Calculated properties

unsupported 4-cation-layer slab model of the brookite TiO₂ (210) surface, planes indexed using lattice constants 9.2, 5.4, 5.1 Å, after adsorption of 7 H₂O on each face of the 73 Å² cell by r2SCAN+rVV10 (remark: not checked against measurements) → mean nearest-neighbor cation–anion distance in cation layer 1 from the surface (two-face average) 1.943 Å, mean nearest-neighbor cation–anion distance in cation layer 2 from the surface (two-face average) 1.944 Å
isolated slab with 8 metal-atom layers built from bulk antipolar Pbca Hf₀.₅Zr₀.₅O₂ in the (011) orientation, hkl relative to a 10.0 Å × 5.2 Å × 5.1 Å cell, alternating Hf and Zr cation planes, each surface covered with 6 H₂O per 73 Å² cell by r2SCAN+rVV10 (remark: not checked against measurements; some molecules are loosely bound and turn easily; sensitive to the arrangement of H) → bond length averaged over cation layer 1 counting inward from the surface with the higher vacuum level E_vac 2.124 Å, bond length averaged over cation layer 2 counting inward from the surface with the higher vacuum level E_vac 2.141 Å, bond length averaged over cation layer 3 counting inward from the surface with the higher vacuum level E_vac 2.140 Å, bond length averaged over cation layer 4 counting inward from the surface with the higher vacuum level E_vac 2.142 Å, bond length averaged over cation layer 5 counting inward from the surface with the higher vacuum level E_vac 2.142 Å, bond length averaged over cation layer 6 counting inward from the surface with the higher vacuum level E_vac 2.141 Å
free-standing fluorite-type CeO₂ (Fm-3m) nanosheet with (111) faces and 5 cation layers, peroxide-type oxygen adsorption on both sides, 2 O per side per 51 Å² cell by r2SCAN+rVV10 (remark: not checked against measurements) → mean nearest-neighbor cation–anion distance in cation layer 1 from the surface (two-face average) 2.361 Å, mean nearest-neighbor cation–anion distance in cation layer 2 from the surface (two-face average) 2.348 Å, mean nearest-neighbor cation–anion distance in cation layer 3 from the surface (two-face average) 2.350 Å
free-standing slab model of the (010) surface of polar orthorhombic Pmn2_1 HfO₂ containing 6 cation layers, planes indexed using lattice constants 3.4, 5.1, 3.8 Å, after adsorption of 1 H₂O on each face of the 26 Å² cell by r2SCAN+rVV10 (remark: not checked against measurements) → mean nearest-neighbor cation–anion distance in cation layer 1 from the surface (two-face average) 2.133 Å, mean nearest-neighbor cation–anion distance in cation layer 2 from the surface (two-face average) 2.118 Å, mean nearest-neighbor cation–anion distance in cation layer 3 from the surface (two-face average) 2.127 Å
a free-standing (010) film of 10 cation layers cut from θ (C2/m) Al2O3, indexed on a 11.8 × 2.9 × 5.6 Å cell, with 6 H2O taken up on each face per 64 Å² cell by r2SCAN+rVV10 (remark: not checked against measurements) → mean nearest-neighbor cation–anion distance in cation layer 1 from the surface (two-face average) 1.842 Å, mean nearest-neighbor cation–anion distance in cation layer 2 from the surface (two-face average) 1.843 Å, mean nearest-neighbor cation–anion distance in cation layer 3 from the surface (two-face average) 1.851 Å, mean nearest-neighbor cation–anion distance in cation layer 4 from the surface (two-face average) 1.849 Å, mean nearest-neighbor cation–anion distance in cation layer 5 from the surface (two-face average) 1.850 Å